Computed values

[vdW-DF-cx] monoclinic Ti4WGe3 [C2/c, no. 15]: density of states within about 0.4 eV of the Fermi energy = 0.779 states/eV per atom
[DFT (LDA)] trigonal MnNiCl6 [P-31m, no. 162], neutral Cl self-interstitial, vs. pure elements, 24 atoms/cell (remark: doubtful: it includes the strain energy of another functional's geometry): defect formation energy = 0.46 eV
[SevenNet-0 (machine-learned potential)] Sc2Pd2Sn [P4/mbm]: mean atomic volume = 19.4 Å3/atom
[PBEsol+D3(BJ)] (11-20) trigonal ordered InP0.75As0.25 surface [P3m1, no. 156], slab thickness = 6.3 Å: IP = 5.40 eV